Simulation summary

Ba₂Ni₂Ga₃ in No. 12 was studied in r²SCAN, where its bulk modulus B equals 61 GPa.

Ca3Ga2P4 in Pnnm was studied in r²SCAN, where its C44 equals 56.6 GPa, its C55 equals 45.0 GPa and its C66 equals 33.4 GPa.

Within r²SCAN, ErNiSn in No. 62 is found to have a bulk modulus B of 102 GPa.

Within r²SCAN, Ni2CuZn4 in I4/mmm is found to have a 3d-projected electron count per Ni site in the occupied bands of 9.1, a nickel 3d band centre (filled states only, Fermi level at zero) of -1.90 eV, a 3d-projected electron count per Cu site in the occupied bands of 9.8, a copper 3d band centre (filled states only, Fermi level at zero) of -3.67 eV, a 3d-projected electron count per Zn site in the occupied bands of 10 and a zinc 3d band centre (filled states only, Fermi level at zero) of -7.53 eV.